interstitial O in a stack of orthorhombic Hf0.5Zr0.5O2 between TiN(111) electrodes, 6.7 Å from the electrode's outer plane at interface 1, in the orthorhombic Hf0.5Zr0.5O2, 6.3×10¹³ per cm² by LAK (remark: one site in one model; the defect moves or rebonds away from this site) -> defect-induced gain in Bader electrons of the electrode -0.55, net Bader charge of the O atom -1.37 e
Mg substituting for Hf in a stack of amorphous HfO2 sandwiched between TiN(001) electrodes, with 5.2 nm⁻² of excess O, 3.1 Å from the electrode's outer plane at interface 1, in the amorphous HfO2, at a site bonded to 1 N + 7 O, 8.6×10¹³ per cm² by LAK (remark: one site in one model) -> defect-induced gain in Bader electrons of the electrode -0.73, net Bader charge of the Mg atom 1.76 e
interstitial boron in a monoclinic ZrO2(010) stack between TiN(001) electrodes, enriched by 5.5 O per nm², 1.2 Å from the electrode's outer plane at interface 1, 9.2×10¹³ per cm² by DFT-r2SCAN (remark: one site in one model) -> defect-induced gain in Bader electrons of the electrode 1.54, length of the shortest bond formed by the B atom, with O 1.35 Å, net Bader charge of the B atom 2.37 e
Mo on Al's site in a stack of amorphous Al2O3 between Mo(110) electrodes, 9.0 Å from the electrode's outer plane at interface 1, in the amorphous Al2O3, at a site bonded to 4 O, 8.9×10¹³ per cm² by LAK (remark: one site in one model; unstable Bader basins) -> defect-induced gain in Bader electrons of the electrode -0.05, net Bader charge of the Mo atom 1.92 e